DFT results

Within PBEsol ΔSCF on r2SCAN+rVV10 geometries, a surface Pd atom (bonded to H and 9 Pd; level with the adsorbate-free surface's top heavy atom; one of 3 alike) beside the adsorbed product of the step H2O → OH* + H* (H2O dissociates at a bond to H) on Pd(111) (clean surface) (coverage 0.95 × 10¹⁴ cm⁻²) (remark: the product may have lower forms) is found to have a Pd 3d5/2 BE (vs. EF, one-point calibration to experiment) of 335.01 eV and a Pd 3d5/2 CLS relative to the substrate component of -0.07 eV.